Computed values

vdW-DF3-opt2 run on zinc telluride (R3̄m, #166), neutral Te monovacancy, 28-atom cell, Te-rich finished: formation energy = 1.9 eV
DFT (PBEsol) run on La₃Y₁₂Sc (P4/mmm, #123), neutral Sc-on-La antisite (site 2 of 2), 32-atom cell, from the pure elements finished: formation energy = 0.0 eV
hybrid DFT (HSE06) run on Zr7As4 (P-1), neutral As vacancy (site 3 of 4), 44-atom cell, Zr-rich (remark: doubtful: it includes the strain energy of another functional's geometry) finished: formation energy = 1.6 eV
hybrid DFT (HSE06) run on Ta₆CoC₃S₆ (C2/m, #12), neutral Ta monovacancy (6-fold site), 32-atom cell, from the pure elements (remark: doubtful: it includes the strain energy of another functional's geometry) finished: formation energy = 5.0 eV
hybrid DFT (HSE06) run on Sc₄GeAsTe₂ (P2/m, #10), neutral Ge-on-Sc antisite (next to 1 As, 2 Ge and 3 Te), 32-atom cell, from the pure elements (remark: doubtful: it includes the strain energy of another functional's geometry) finished: formation energy = 2.8 eV
PET-OMat-S (machine-learned potential) run on Sr₂As (I4/mmm, #139), neutral native As interstitial, 30-atom cell, As-rich finished: formation energy = -0.9 eV
WC run on Cs4BeP2 (R-3m), neutral Be vacancy, 28-atom cell, from the pure elements (remark: doubtful: it includes the strain energy of another functional's geometry) finished: formation energy = 1.4 eV
DFT (r2SCAN) run on Ti₄SnTe₈ (I4̄m2, #119), neutral Ti-on-Te antisite (3-fold site), 26-atom cell, from the pure elements finished: formation energy = 3.1 eV
DFT (PBEsol) run on V2HfTa2C5 (R3m), neutral V vacancy (site 1 of 2), 40-atom cell, from the pure elements finished: formation energy = 5.1 eV
r²SCAN+rVV10 run on InGa₃Al₃N₇ (R3m, #160), neutral Ga monovacancy (site 1 of 3), 42-atom cell, from the pure elements (remark: doubtful: it includes the strain energy of another functional's geometry) finished: formation energy = 7.3 eV
DFT (r2SCAN) run on WMoGeSi₃ (P4mm, #99), neutral Mo-on-W antisite, 24-atom cell, from the pure elements finished: formation energy = -0.5 eV
DFT (PBEsol) run on RaMnTeO₆ (P312, #149), neutral native Te interstitial, 27-atom cell, from the pure elements finished: formation energy = 4.3 eV
AM05 run on In3Ga2P4As (Cm), neutral P vacancy (site 2 of 4), 30-atom cell, from the pure elements (remark: doubtful: it includes the strain energy of another functional's geometry) finished: formation energy = 2.7 eV
hybrid DFT (HSE06) run on Cs₂SnCl₂I₂ (I4/mmm, #139), neutral Cl monovacancy, 35-atom cell, from the pure elements finished: formation energy = 3.2 eV
DFT (PBEsol) run on Ta₂Nb₃C₂N₃ (P3m1, #156), neutral N monovacancy (site 2 of 3), 40-atom cell, from the pure elements finished: formation energy = 4.0 eV
DFT (r2SCAN) run on Pb₆SnSe₄Te₃ (Cm, #8), neutral Se monovacancy (site 2 of 4), 42-atom cell, from the pure elements finished: formation energy = 2.4 eV
DFT (PBEsol) run on In₃Ga₄AsSb₆ (P1, #1), neutral In monovacancy (site 3 of 3), 28-atom cell, from the pure elements finished: formation energy = 1.8 eV
r²SCAN+rVV10 run on La2Mn2CGe2 (C2/m), neutral Mn-on-Ge antisite, 28-atom cell, from the pure elements (remark: doubtful: it includes the strain energy of another functional's geometry) finished: formation energy = -0.4 eV
DFT (r2SCAN) run on Mg₃Zn₃S₂Te₄ (Cm, #8), neutral S monovacancy (next to 1 Mg and 3 Zn), 36-atom cell, from the pure elements finished: formation energy = 3.9 eV
r²SCAN+rVV10 run on Pd₅Ag₄ (I4/mmm, #139), neutral Ag-on-Pd antisite (next to 6 Ag and 6 Pd), 27-atom cell, Ag-rich finished: formation energy = -0.2 eV
rVV10 run on WMo₃Se₂Te₆ (Cm, #8), neutral Se monovacancy (site 1 of 2), 24-atom cell, from the pure elements finished: formation energy = 3.2 eV
MS-PBEl run on Hf4NbCN4 (Cm), neutral N vacancy (site 4 of 4), 30-atom cell, from the pure elements (remark: doubtful: it includes the strain energy of another functional's geometry) finished: formation energy = 3.0 eV
SevenNet-l3i5 (machine-learned potential) run on ceria (CeO₂) (Fm3̄m, #225), neutral interstitial N, 24-atom cell, O-rich finished: formation energy = 5.1 eV
DFT (PBEsol) run on CaY₂SnN (P4/mmm, #123), neutral Ca-on-Y antisite, 30-atom cell, from the pure elements finished: formation energy = 0.2 eV